PBE gives Mg4 Mn1 O5 (R-3m) ([0001] axis strained uniaxially by +0.8%) an average strain perpendicular to the loading direction of -0.144 %.
PBEsol gives C3 Ge1 Si4 (P6_3mc) ([0001] axis strained uniaxially by -1.5%) an average strain perpendicular to the loading direction of 0.195 %.
LDA gives MoP (P-6m2) (-1.6% uniaxial strain along [0001]) an average strain perpendicular to the loading direction of 0.546 %.
PBE+D3(BJ) gives Bi1 Sb3 Se1 Te5 (R3m) ([1-100] axis strained uniaxially by +1.5%) an average strain perpendicular to the loading direction of -0.503 %.
r²SCAN gives C5 Ta4 Zr1 (R-3m) ([0001] axis strained uniaxially by +0.8%) an average strain perpendicular to the loading direction of -0.214 %.
PBE predicts that ordered Mg0.5Zn0.5 (P6_3/mmc) ([0001] axis strained uniaxially by +1.2%) has an average strain perpendicular to the loading direction of -0.350 %.
PBE+D3(BJ) gives Janus SnSSe ([11-20] axis strained uniaxially by +3.6%) an average strain perpendicular to the loading direction of -1.184 %.
PBE predicts that Al1 As1 Ga1 N1 (P3m1) ([0001] axis strained uniaxially by +0.75%) has an average strain perpendicular to the loading direction of -0.179 %.
r2SCAN+D3(BJ) gives BiSbTe3 (P3m1) (+4.5% uniaxial strain along [11-20]) an average strain perpendicular to the loading direction of -1.565 %.
r²SCAN predicts that 2H-silicon carbide (P6_3mc) ([0001] axis strained uniaxially by -1%) has an average strain perpendicular to the loading direction of 0.078 %.
PBEsol predicts that Ag10 K1 Y1 (P6/mmm) ([1-100] axis strained uniaxially by +1.6%) has an average strain perpendicular to the loading direction of -0.515 %.
r²SCAN gives Co1 Ni4 Si10 (R-3m) ([0001] axis strained uniaxially by -0.75%) an average strain perpendicular to the loading direction of 0.159 %.